Calculated properties

orthorhombic NiIr$_{2}$ (space group Immm), dilute-limit Ge incorporation
functional: r2SCAN meta-GGA
enthalpy of solution of Ge substituting for Ir: -0.18 eV
heat of solution of germanium on the iridium sublattice at the solubility limit: 0.67 eV
relaxation volume of Ge on the Ir site: -0.1 Å^3
binding energy E$_{bind}$ of the Ge–vacancy pair (Ge on the Ir sublattice): 0.12 eV